DFT results

With DFT (r2SCAN), we obtain for Ca2Ni4GeSb3 in P-4m2 a states at the Fermi level per eV per atom of its element (Ca 3d) of 0.30, a states at the Fermi level per eV per atom of its element (Ni 3d) of 0.62, a states at the Fermi level per eV per atom of its element (Ge 4s) of 0.10, a states at the Fermi level per eV per atom of its element (Ge 4p) of 0.28, a states at the Fermi level per eV per atom of its element (Sb 5s) of 0.040 and a states at the Fermi level per eV per atom of its element (Sb 5p) of 0.41. With DFT (r2SCAN), we obtain for Cu$_{15}$SiZn$_4$ in #123 a states at the Fermi level per eV per atom of its element (Cu 3d) of 0.10, a states at the Fermi level per eV per atom of its element (Zn 3d) of 0.007 and a states at the Fermi level per eV per atom of its element (Si 3p) of 0.51. Calculations on Br$_{12}$Pb$_3$Rb$_5$ in #189 with r2SCAN+rVV10 yield a states at the Fermi level per eV per atom of its element (Pb 6s) of 0.51, a states at the Fermi level per eV per atom of its element (Pb 6p) of 0.005 and a states at the Fermi level per eV per atom of its element (Br 4p) of 0.55. With DFT (r2SCAN), we obtain for MgSnZr in #129 a states at the Fermi level per eV per atom of its element (Zr 4d) of 0.85, a states at the Fermi level per eV per atom of its element (Sn 5s) of 0.034 and a states at the Fermi level per eV per atom of its element (Sn 5p) of 0.14. With r2SCAN+rVV10, we obtain for Ba6PtAs2N in P21/c a states at the Fermi level per eV per atom of its element (Ba 5d) of 0.092, a states at the Fermi level per eV per atom of its element (Pt 5d) of 0.008, a states at the Fermi level per eV per atom of its element (As 4s) of 0.005, a states at the Fermi level per eV per atom of its element (As 4p) of 0.028 and a states at the Fermi level per eV per atom of its element (N 2p) of 0.038. Calculations on BiFeSe in #14 with DFT (r2SCAN) yield a states at the Fermi level per eV per atom of its element (Bi 6s) of 0.016, a states at the Fermi level per eV per atom of its element (Bi 6p) of 0.32, a states at the Fermi level per eV per atom of its element (Fe 3d) of 0.76 and a states at the Fermi level per eV per atom of its element (Se 4p) of 0.10. With DFT (r2SCAN), we obtain for Cu$_3$Pt$_4$Rh$_2$ in #12 a states at the Fermi level per eV per atom of its element (Rh 4d) of 1.86, a states at the Fermi level per eV per atom of its element (Pt 5d) of 0.97 and a states at the Fermi level per eV per atom of its element (Cu 3d) of 0.45. Calculations on MnMo$_3$V$_4$ in #123 with DFT (r2SCAN) yield a states at the Fermi level per eV per atom of its element (V 3d) of 0.54, a states at the Fermi level per eV per atom of its element (Mo 4d) of 0.40 and a states at the Fermi level per eV per atom of its element (Mn 3d) of 0.37. With DFT (r2SCAN), we obtain for DyMgPd in #189 a states at the Fermi level per eV per atom of its element (Dy 5d) of 1.37 and a states at the Fermi level per eV per atom of its element (Pd 4d) of 0.15. With r2SCAN+rVV10, we obtain for Y8Ge3PTe4 in R-3m a states at the Fermi level per eV per atom of its element (Y 4d) of 0.27, a states at the Fermi level per eV per atom of its element (Ge 4s) of 0.001, a states at the Fermi level per eV per atom of its element (Ge 4p) of 0.071, a states at the Fermi level per eV per atom of its element (P 3p) of 0.031, a states at the Fermi level per eV per atom of its element (Te 5s) of 0.001 and a states at the Fermi level per eV per atom of its element (Te 5p) of 0.041. With DFT (r2SCAN), we obtain for Ti2Ni9As in P4/mmm a states at the Fermi level per eV per atom of its element (Ti 3d) of 0.20, a states at the Fermi level per eV per atom of its element (Ni 3d) of 0.33, a states at the Fermi level per eV per atom of its element (As 4s) of 0.013 and a states at the Fermi level per eV per atom of its element (As 4p) of 0.62. Calculations on Sm<sub>2</sub>NiGa<sub>9</sub>Ge<sub>2</sub> (samarium nickel gallium germanide) in P4/nmm with DFT (r2SCAN) yield a states at the Fermi level per eV per atom of its element (Sm 5d) of 0.32, a states at the Fermi level per eV per atom of its element (Ni 3d) of 0.27, a states at the Fermi level per eV per atom of its element (Ga 4s) of 0.032, a states at the Fermi level per eV per atom of its element (Ga 4p) of 0.17, a states at the Fermi level per eV per atom of its element (Ge 4s) of 0.026 and a states at the Fermi level per eV per atom of its element (Ge 4p) of 0.12. Calculations on Ir$_5$PdW$_2$ in #38 with DFT (r2SCAN) yield a states at the Fermi level per eV per atom of its element (W 5d) of 0.50, a states at the Fermi level per eV per atom of its element (Ir 5d) of 0.54 and a states at the Fermi level per eV per atom of its element (Pd 4d) of 0.45. Calculations on Mg5Rh6Sn in Cmmm with DFT (r2SCAN) yield a states at the Fermi level per eV per atom of its element (Rh 4d) of 0.45, a states at the Fermi level per eV per atom of its element (Sn 5s) of 0.044 and a states at the Fermi level per eV per atom of its element (Sn 5p) of 0.28. With DFT (r2SCAN), we obtain for Ga$_5$Lu$_3$Ni in #189 a states at the Fermi level per eV per atom of its element (Lu 5d) of 0.38, a states at the Fermi level per eV per atom of its element (Lu 4f) of 0.002, a states at the Fermi level per eV per atom of its element (Ni 3d) of 0.19, a states at the Fermi level per eV per atom of its element (Ga 4s) of 0.013 and a states at the Fermi level per eV per atom of its element (Ga 4p) of 0.12. Calculations on Ca$_3$Ge$_4$Zn$_4$ in #71 with DFT (r2SCAN) yield a states at the Fermi level per eV per atom of its element (Ca 3d) of 0.32, a states at the Fermi level per eV per atom of its element (Zn 3d) of 0.008, a states at the Fermi level per eV per atom of its element (Ge 4s) of 0.010 and a states at the Fermi level per eV per atom of its element (Ge 4p) of 0.21.